Calculated properties

low-density amorphous InGaZnO4 (5.53 g/cm³), In atom (neighbours O at 2.10, 2.11, 2.12, 2.12 and 2.30 Å; nearest metal Zn at 2.93 Å), defect-free, quenched sample 7
functional: r²SCAN ΔSCF
remark: not checked against measurements; a learned potential made the glass
core-level In 3d binding-energy shift (relative to its element's mean in the defect-free film): 0.31 eV